Computed values

Formula, Space group, Case, Method, Remark, Result
F diffusion from a deeper to a shallower site at Ni/Si-terminated NiSi(111), -, "b<a<c axes, the most weakly bound of 4 adsorbed F atoms per cell (5.2 atoms/nm²), the others staying on the surface, from the minimum-energy site in the 2.15–4.3 Å depth range to the minimum-energy site in the 0–2.15 Å depth range", rev-vdW-DF2, not checked against measurements, ZPE-uncorrected overall barrier 0.77 eV; zero-point vibrational energy (ZPVE) correction to the barrier height -0.01 eV
zinc(II) selenide (ZnSe), -, cadmium at the zinc position (Cd_Zn), DFT-HSE06, -, only stable charge state 0.00 e
"wurtzite ZnO, clean (101̄0) surface", -, "ordered monolayer of the carboxylic acid C7H6O2 (R-COOH → RCOO* + H*, R = phenyl, H* on a surface anion)", BEEF-vdW on rev-vdW-DF2 geometries, "not checked against measurements; a small difference, which magnifies errors", "incremental reaction energy per added molecule (2.39 → 2.98 nm⁻², negative if exothermic) -2.6 eV; incremental reaction energy per added molecule (2.98 → 3.98 nm⁻², negative if exothermic) -1.4 eV"
Mo-Al compound Mo₃Al, Pm3̄n, "nickel diffusion via vacancies, substituting for Mo, as a complex with a vacant Mo site", RPBE on r2SCAN geometries, the same calculation in r2SCAN missed its lab check; an upper bound, activation energy of diffusion at a fixed vacancy concentration 2.24 eV
bare Rh(111), -, "N atom (in a molecule with no bond to the surface; bonded to 2 C and Si) of intact adsorbed SiH3(NiPr2), coverage 1.01 per nm²", r2SCAN on r2SCAN+rVV10 geometries, "at best metastable, as a reacted form is lower; the hole is probably overscreened in this small cell", "net Bader charge of the core-ionized nitrogen atom, core-hole charge included -1.35 e; screening electrons gained by the adsorbate with the core hole (Bader count, which overstates charge transfer) 0.33"
vanadium disilicide (VSi₂), P6₂22, "free-standing 1.05 nm thick (0001) film, 5-atomic-layer-thick film", DFT-r2SCAN, "magnetic here, unlike the bulk, perhaps spuriously", relaxed interlayer distance between layers 1 and 2 from the top 2.125 Å; relaxed interlayer distance between layers 2 and 3 from the top 2.114 Å; relaxed interlayer distance between layers 3 and 4 from the top 2.114 Å
5-coordinated surface site of GaF₃ (011̄2), -, "ligand transfer F* + SiHCl(CH3)2 → H* + SiFCl(CH3)2, which hands H to a top Ga atom (originally bonded to 5 F), lateral cell area of 2.01 nm²", r2SCAN+rVV10, -, "ΔZPE of activation from the adsorbed state -0.01 eV; zero-point energy correction to the transition-state energy, relative to the separated reactants 0.03 eV; zero-point energy correction to the pre-reaction adsorption energy 0.03 eV; zero-point correction to ΔE_r, non-interacting reactants to non-interacting products -0.02 eV"
reaction SiHCl3* → SiHCl2* + Cl* on Si-terminated MnP-type RhSi(011) (axes b < a < c) precovered with 3.8 CH2CHCH2 per nm², -, simulation cell of 1.58 nm² in the surface plane, rev-vdW-DF2, "the layer has a lower arrangement that the search missed; the layer rearranges into a higher form than its reference, and a lower one may exist; the saddle is mainly another motion than the bond's breaking; further bonds break past the saddle", "breaking Cl-Si bond distance at the TS 2.08 Å; imaginary frequency of the transition state (magnitude, rigid slab) 89 cm-1; net Bader charge of the adsorbate at the transition state -0.13 e; E_ZPE(TS) − E_ZPE(IS) -0.05 eV"
α-aluminium oxide, R3̄c, "rhodium at the aluminum position (Rh_Al), charge -2, spin 1, about C3 symmetry, nucleus: O with 4 Al at 1.84 to 2.00 Å, 4.83 Å from the atom with the most spin, mean of 3 alike", r2SCAN on HSE06 geometries, in a test radical the isotropic part was over 25% off the all-electron value, ¹⁷O Fermi contact term -1.66 MHz; ¹⁷O anisotropic HFCC A_aniso (A∥ = A_iso + 2A_aniso) -0.33 MHz
amorphous oxide of Ga and Zn in the atomic ratio 1:5, -, "O atom (bonded to 1 Ga and 3 Zn; 2.68 Å from the defect) at an O vacancy (charge 0; the missing O was bonded to 2 Ga and 1 Zn; nearest metals Ga at 1.5 Å, Ga at 1.5 Å, Zn at 2.1 Å, Zn at 3.0 Å and Zn at 3.4 Å)", DFT-r2SCAN, such values missed their lab check; a learned potential made the glass, ¹⁷O QCC (C_Q) 2.68 MHz; EFG tensor asymmetry 0.65
"•Al≡N3 dangling bond with an added F, near the interface of Si₃N₄ on polar-face Al₀.₂₅Ga₀.₇₅N", -, "0.7 Å inside Al₀.₂₅Ga₀.₇₅N from interface 1, where its (0001) metal face meets Si₃N₄", DFT-r2SCAN, "one site in one model; the site was built around H, so may be tight; a lower structure may be missing; not checked against measurements", "binding energy of F relative to an interstitial F 6.0 Å into the Al₀.₂₅Ga₀.₇₅N, E_F at the VBM of Al₀.₂₅Ga₀.₇₅N (positive = bound) 4.30 eV; F binding energy, interstitial reference 6.0 Å into the Al₀.₂₅Ga₀.₇₅N (positive = bound), E_F at the Al₀.₂₅Ga₀.₇₅N midgap 4.30 eV; F trapping energy relative to the F interstitial 6.0 Å into Al₀.₂₅Ga₀.₇₅N (positive = bound), E_F = E_C of Al₀.₂₅Ga₀.₇₅N 3.92 eV"
Si(110) slab with H atoms on the remaining surface sites, -, "band of the Si-Si stretch of SiH2 bonded to two Si (mixed with the Si-Si stretch of SiH3 bonded to Si; one mode per cell) at the reacting site before the step Si2H5* → SiH* + SiH4(g) (at two bonded surface atoms (Si-Si2H5 and Si-H)), lateral cell size 1.3 nm²", r2SCAN+rVV10, -, mean internuclear distance r of the bonds taking part in the stretch 2.353 Å; bond-parallel Cartesian force constant k_∥ between the two bonded atoms 8.2 eV/Å²
"InGaZnO₄ (amorphous, 6.9 surface OH per nm²)", -, "C atom (in C11H24N3Zr; bonded to H, 2 C and Zr; one of 5 alike) of reacted ZrCp(NMe2)3 (turned into C11H24N3Zr (with H from the slab, on Ga and O)), adsorbed at an areal density of 0.86/nm²", PBEsol ΔSCF on r2SCAN+rVV10 geometries, "not checked against measurements; one small patch, and a learned potential made the glass; the surface is metastable, as it has a lower form; other products may be lower", "C 1s ΔBE relative to C bonded to H, 2 C and Zr in gaseous CpZr(NMe2)3 -0.10 eV"
InGaZnO4 (R3m) with P on 11.1% of the Ga sites (1.4×10²¹ cm⁻³), -, "crystal with Ga and Zn in separate layers, periodic array of neutral dopants, at the undoped r2SCAN lattice, site symmetry m, no spin-orbit coupling", LAK on r2SCAN geometries, "not checked against measurements; another form is close in energy, and other methods may prefer it", "root-mean-square matrix element for electron scattering by dopants, multiplied by the cell volume, at wavevector transfer 0.73 Å⁻¹ and 1.51 eV from the band edge 9 eV Å³"
low quartz SiO₂(101̄0) with 7.6 vicinal hydroxyls per nm², -, "surface O atom (bonded to Si, and to O of the adsorbate; 2.2 Å below the adsorbate-free surface's top heavy atom) beside adsorbed atomic O, adsorbed at an areal density of 0.76/nm²", HSE06 ΔSCF on r2SCAN+rVV10 geometries, "its lab check passed, but had no case like this; at best metastable, as a reacted form is lower; a bond of the surface opens; less sure, as electrons probably drifted into a level that the hole pulls down", binding energy E_b of the oxygen 1s level with respect to the vacuum level of the surface without adsorbates (calibrated to one measured line) 539.33 eV; oxygen 1s core-electron binding energy shift (ΔCEBE) from the same level in the substrate 1.24 eV
amorphous phase of In-Ga-Zn-O with 2:3:1 cation stoichiometry, -, "O atom (bonded to 2 In and 1 Ga; 3.26 Å from the defect) at an O vacancy (charge 0; the missing O was bonded to 3 In and 1 Ga; nearest metals In at 1.7 Å, In at 2.3 Å, Ga at 2.5 Å, Ga at 2.8 Å and In at 2.8 Å)", DFT-r2SCAN, such values missed their lab check; a learned potential made the glass, ¹⁷O QCC (C_Q) 5.12 MHz; EFG tensor asymmetry 0.44
La₂Si₂O₇ in the amorphous state, -, "reaction Si-O + NH3 → Si-NH2 + H-O of one molecule with one Si-O bond, scission of one typical 1.71 Å bond, first shell of attacked Si: 4 O, of departing O: 2 Si + 1 La, O-centered angles involving this bond 88° and 127°", r2SCAN on r2SCAN+rVV10 geometries, "barely checked against measurements; a learned potential made the glass; other bonds change too; probably about 0.2 eV too low, to judge by coupled cluster on molecules; the search is unsure in glasses with a metal; the highest of 2 saddles; includes a lasting rearrangement of the glass; a higher saddle may lie on the way", E_TS (vs. free gas + empty glass) 2.32 eV
gaseous In(SiMe3)Cl2, -, name: dichloro(trimethylsilyl)indium, G0W0@ωB97X-D3(BJ)//ωB97X-D3(BJ), not checked against measurements, "vertical ionization energy from occupied level 2 (counted from the HOMO, degenerate levels as one) 10.9 eV; vertical ionization energy from occupied level 3 (counted from the HOMO, degenerate levels as one) 11.4 eV; vertical ionization energy from occupied level 4 (counted from the HOMO, degenerate levels as one) 11.7 eV; vertical ionization energy from occupied level 5 (counted from the HOMO, degenerate levels as one) 12.0 eV; vertical ionization energy from occupied level 6 (counted from the HOMO, degenerate levels as one) 13.9 eV; vertical ionization energy from occupied level 7 (counted from the HOMO, degenerate levels as one) 14.4 eV"
aluminium nitride (AlN), -, "silicon-magnesium pair (Si_Al–Mg_Al), charge +1, spin 1/2, about C1 symmetry, nucleus: Al with 4 N at 1.87 to 1.91 Å, 1.91 Å from the atom with the most spin", r2SCAN on HSE06 geometries, the isotropic part lacks core polarization, isotropic ²⁷Al HFCC -21.8 MHz; ²⁷Al dipolar hyperfine coupling b (A_∥ = a_iso + 2b) 0.61 MHz
the reaction Rh(C2H4)2* → Rh(C2H4)* + C2H4* on Al/Rh-terminated RhAl(110) precovered with 5.9 AlCl per nm², -, 1.01 nm² cell, rev-vdW-DF2, "this method missed its lab check on clean surfaces' barriers; an adsorbed state may be short-lived; the barrier may be too high, as the path starts above the reactants' lowest state; the layer rearranges into a higher form than its reference, and a lower one may exist; the barrier may be too low, as DFT didn't follow the whole path", reverse activation barrier from the separately adsorbed products 3.50 eV
amorphous SiOₓ with x = 1.75 (modelled as Si40O70), -, "one N2 molecule, at one cell's lowest site, centred 3.39 Å from the nearest atom of the undisturbed glass, closest contact N to O 3.22 Å", r2SCAN+rVV10, not checked against measurements; the glass is a bond-switching model, "solution energy E_sol (gas-phase reference, negative = bound) -0.31 eV; zero-point vibrational energy (ZPVE) correction to the solution energy 0.02 eV"
Al8SbAs7, F-43m, "H on Sb's site, an ordered alloy", r2SCAN with HSE06 band edges, -, maximum stable charge state 2 e; minimum stable charge q_min 0.00 e
Si-O bond cleavage in Si(CF₃)(OH)₂-OSiH₃ by OH⁻ in water (cluster model of a low-k film or silane monolayer), -, "with 3 extra explicit water molecules and 1 M etchant, via an associative route", r2SCAN-D4/SMD//B3LYP-D4, this method missed its lab check; the change with temperature is unreliable, base-10 logarithm of the per-bond Eyring rate in s⁻¹ at 80 °C and an etchant concentration of 1 mol L⁻¹ 5.5
clean TiN(100) slab, -, "N atom (in H6NSi2; bonded to 2 Si, and to Ti of the surface) of the adsorbed product of the step SiH3(NSi2H6) → SiH3* + NSi2H6*, adsorbed at an areal density of 0.86/nm²", PBEsol ΔSCF on r2SCAN+rVV10 geometries, not checked against measurements; the program warned about the relaxation's electronic state; the product may have lower forms, XPS chemical shift of N 1s vs. N bonded to 3 Si in SiH₃(NSi₂H₆)(g) (adsorbate-free surface work function added) -3.30 eV